Within vdW-DF-C09, BaNaAs in F-43m is found to have a shear modulus (Hill average) of 9.52 GPa, a Young's modulus (Hill average) of 25.72 GPa, an elastic constant C11 of 53.72 GPa, an elastic constant C12 of 16.29 GPa and an elastic constant C44 of 5.84 GPa.
Within DFT (r2SCAN), In5Zn in Cmmm is found to have an energy of formation of 0.1 eV/atom.